When SrBi₂Nb₂O₉ (space group Cmc2₁, orthorhombic) is calculated with vdW-DF2 (remark: without LO-TO splitting), the highest phonon wavenumber at q = 0 (without LO–TO splitting) is 811 cm^-1.